Lu2NiZn [Amm2, no. 38]; HISS (remark: without LO-TO splitting); highest-frequency Γ mode without LO–TO splitting: 183 cm^-1
In2GaN3 [P3m1, no. 156]; GGA-PBEsol (remark: without LO-TO splitting); highest-frequency Γ mode without LO–TO splitting: 654 cm^-1
SnHg2ZnS4 [I-42m, no. 121]; PET-OMAD-S (machine-learned potential) (remark: without LO-TO splitting); highest-frequency Γ mode without LO–TO splitting: 293 cm^-1
CsLiPtF6 [P312, no. 149], keeping the RbLiPtF6 lattice; r²SCAN (remark: without LO-TO splitting); highest-frequency Γ mode without LO–TO splitting: 607 cm^-1
Ti2AgCu [P4mm, no. 99], keeping the Hf2AgCu lattice; PET-MAD-S 1.6 (machine-learned potential) (remark: without LO-TO splitting); highest-frequency Γ mode without LO–TO splitting: 251 cm^-1
Ga2Al2N3P [Cmm2, no. 35], (001) plane strained biaxially by +1.5%; r²SCAN (remark: without LO-TO splitting); highest-frequency Γ mode without LO–TO splitting: 603 cm^-1
Sr2P2O7 [C2/m, no. 12], shear strain of +1.12% between the [001] and [010] directions; r²SCAN (remark: without LO-TO splitting); highest-frequency Γ mode without LO–TO splitting: 1102 cm^-1
Ag2POF5 [Imm2, no. 44]; GGA-PBEsol (remark: without LO-TO splitting); highest-frequency Γ mode without LO–TO splitting: 902 cm^-1
Li2CdGeS2Te2 [Fmm2, no. 42]; PET-MAD-S 1.6 (machine-learned potential) (remark: without LO-TO splitting); highest-frequency Γ mode without LO–TO splitting: 394 cm^-1
ordered Hg0.6Zn0.4Te [Imm2, no. 44]; PET-MAD-S 1.6 (machine-learned potential) (remark: without LO-TO splitting); highest-frequency Γ mode without LO–TO splitting: 179 cm^-1
ZrTiMoN3 [P312]; PET-OMat-S (machine-learned potential) (remark: without LO-TO splitting); highest-frequency Γ mode without LO–TO splitting: 554 cm^-1
YPd5Sn [P4/mmm]; PET-OMAD-S (machine-learned potential) (remark: without LO-TO splitting); highest-frequency Γ mode without LO–TO splitting: 210 cm^-1